Simulation summary

Q: What does DFT-r2SCAN give for monoclinic InLa2LiMg3Pt (Cm, monoclinic)?
A: The mean distance from Mg to its 12 nearest neighbours is 3.259 Å and the mean distance from In to its 12 nearest neighbours is 3.237 Å.